Computed values

crystal; space group; method; mean atomic volume [A^3/atom]
rhombohedral Ba4O6Zr; R-3c; SevenNet-0 (machine-learned potential); 19.2